AsBrCl7 (No. 2) by r2SCAN+rVV10 => magnetic moment 0.00 μB/atom
NO2 (No. 166) by r2SCAN+D4 => magnetic moment 0.00 μB/atom
TiV2Ni4Pt3 (No. 12) by r²SCAN => magnetic moment 0.00 μB/atom
Ba2Al6S11 (No. 1) by r²SCAN => magnetic moment 0.00 μB/atom